MACE-MPA-0 (machine-learned potential) gives AgAl5 (space group P2/m) (remark: without LO-TO splitting) a highest optical phonon frequency at Γ of 257 cm-1.
r2SCAN+D3(BJ) gives tetragonal rutile tin dioxide (+2.4% (110) biaxial strain, out-of-plane dimension fixed) a strain energy Es of 23.68 meV/atom and a mean biaxial stress (tension positive) of 12.37 GPa.